Simulation summary

HfO2 in P42/nmc, Ba on Hf's site, with the pure elements as reservoirs by HSE06 hybrid DFT (remark: a hybrid suits this metal reservoir poorly; not checked against measurements) -> ΔH_f (E_F = E_VBM + E_g/2) 5.30 eV, most stable charge state with the Fermi level at midgap -2 e, formation energy E_f of the defect with charge 0 for a Fermi level at the top of the valence band 8.14 eV, formation energy E_f of the defect with charge -2 for a Fermi level at the top of the valence band 11.63 eV
β-Si3N4(10-10) surface with 4.5 NH2/nm² and 4.5 NH/nm², recoil ejection of N from the surface, kick along the outward normal to the N atom, which has 3 N-Si bonds to the surface and lies 2.70 Å below the highest atom, 1.32 nm² cell at 0 K by r2SCAN meta-GGA -> pre-kick mean N-Si bond length to the surface 1.73 angstrom, pre-recoil Bader charge Q_B of the N that receives the kick -2.31 e, mean Bader charge on the bonded Si neighbors before the kick 3.08 e
amorphous indium-zinc oxide (2:1 In:Zn), O atom (neighbours In at 2.06 Å (which has 5 O), In at 2.08 Å (5 O), In at 2.09 Å (4 O); 2.54 Å from the defect) at an O vacancy with one H 3.3 Å away (charge -1; as H on metal; the missing O was bonded to 3 In and 1 Zn; the metals nearest to the vacant site are In at 1.8 Å, In at 1.9 Å, In at 2.0 Å, In at 3.4 Å and In at 3.5 Å) by r2SCAN meta-GGA (remark: such values missed their lab check; a learned potential made the glass; metals trap two of the electrons, and in HSE06 such forms are almost never as stable as charge +1) -> C_Q (e²qQ/h) of ¹⁷O 5.29 MHz, η_Q 0.16
α-cristobalite SiO2(101) with 4.9 single silanols per nm², etch step (*O)SiF3 + HCl(g) + NH3(g) → *OH + NH3(g) + SiClF3(g) (HCl breaking the last Si-O back bond, with NH3 as the proton's relay; once the site has reacted with 2 HF), 1.63 nm² cell by r2SCAN+rVV10 (remark: not checked against measurements) -> ΣE(isolated products) − ΣE(isolated reactants) 0.55 eV, reaction energy from separated reactants to separated products at the most favorable site found 0.36 eV, relative energy of the adsorbed product state (separated reactants = 0) -0.66 eV